Compound  System  Functional  Remark  Result
decomposition of adsorbed (CH₃)₂NNH₂ to adsorbed N(CH₃)₂ and adsorbed NH₂ on Rh(111) with 6.0 preadsorbed Cl atoms per nm²  surface cell area 1.01 nm²  RPBE//rev-vdW-DF2  the layer rearranges into a higher form than its reference, and a lower one may exist  activation energy from the adsorbed reactant 0.80 eV; ETS(covered) − ETS(clean), both relative to the gas phase 0.82 eV
the reaction RuCp2* → Ru(cyclo[CCHCHCHCH])(Cp)* + H* on Ru(0001) precovered with 3.8 CO per nm²  1.59 nm² cell  r2SCAN+rVV10//rev-vdW-DF2  the same calculation in rev-vdW-DF2 missed its lab check on clean surfaces' barriers  activation energy from the adsorbed reactant 0.37 eV; ETS(covered) − ETS(clean), both relative to the gas phase -0.26 eV
dissociation of adsorbed CH₃CH₂I into adsorbed CH₂CH₂I and H on I-precovered Mo(110) (5.3 I atoms per nm²)  surface cell area 1.12 nm²  rev-vdW-DF2  this method missed its lab check on clean surfaces' barriers; the barrier may be too high, as the path starts above the reactants' lowest state; the saddle is mainly another motion than the bond's breaking; further bonds break past the saddle  activation energy from the adsorbed reactant 0.55 eV
reaction Ir(C2H4)2(Cp)* → Ir(C2H4)2* + (Cp)* on Ir(211) precovered with 7.7 NH per nm²  surface cell area 1.82 nm²  r2SCAN+rVV10//rev-vdW-DF2  the same calculation in rev-vdW-DF2 missed its lab check on clean surfaces' barriers; an adsorbate's ring lies on the surface, and has nearly left its metal  activation energy from the adsorbed reactant 0.19 eV